Calculations on gaseous GaCl2(hfac) (name: dichloro(hexafluoroacetylacetonato)gallium) with ωB97M-V without VV10//ωB97X-D3(BJ) (remark: not checked against measurements) yield an electronic contribution to the mean static polarizability of 18.7 Å³.
With ωB97M-V without VV10//ωB97X-D3(BJ), we obtain for gaseous TaCl4(NiPr2) (name: tetrachloro(diisopropylamido)tantalum) (remark: not checked against measurements) an electronic contribution to the mean static polarizability of 26.9 Å³.